Computed values

FeGa3 in P42/mnm, Co(Fe), sublattice concentration 1/8 by AM05 (remark: doubtful: the moment doesn't fit the electron count, so bands are partly filled on this k-mesh) => net μ_spin per cell 0.852 Bohr magnetons, maximum atom-resolved spin moment 0.318 Bohr magnetons
Ti5NbC3N3 in P3m1, Ti(Nb)^0, relative to the pure elements, supercell of 48 atoms by r2SCAN meta-GGA => formation energy E_f -1.29 eV
La3Pt2NiIn3 in P31m, neutral Ni interstitial, 27-atom cell, from the pure elements by r²SCAN+rVV10 => formation energy E_f 1.25 eV
In8As3Sb5 in R3m, neutral In vacancy (site 2 of 8), 48-atom cell by r2SCAN meta-GGA (remark: doubtful: the moment doesn't fit the electron count, so bands are partly filled on this k-mesh) => net μ_spin per cell 0.759 Bohr magnetons, maximum atom-resolved spin moment 0.091 Bohr magnetons
Si4CGe3 in Pmm2 by HSE12 => density of states N(E) averaged over approximately EF ± 0.4 eV 0.020 states/eV per atom
La2CoAlO6 in R-3 by r2SCAN meta-GGA => E_f -3.09 eV per atom
Ba2LaO3, (001)-oriented film, slab thickness of about 12 Å, surface indexed in the ordered cell by r2SCAN meta-GGA => density of states N(E) averaged over approximately EF ± 0.2 eV 0.331 states/eV per atom
Sc2VC2 in C2/c, (110) surface, 9.1 Å film by r2SCAN meta-GGA => density of states N(E) averaged over approximately EF ± 0.2 eV 0.688 states/eV per atom
VMoMn4 in F-43m by r2SCAN meta-GGA => a-axis lattice constant 6.576 Å
TiAgAl2 in I-4m2, (100) face, 3.9-Å-thick slab by r²SCAN+SOC => density of states N(E) averaged over approximately EF ± 0.2 eV 1.268 states/eV per atom
Sc6TeO12 in R-3, (11-20) face, 9.2-Å-thick slab by N12-SX => IP 6.17 eV
CdAs2 in I4122, Mn substituting for Cd, 1 in 16 by DFT-LDA (remark: doubtful: it includes the strain energy of another functional's geometry) => substitutional energy 1.42 eV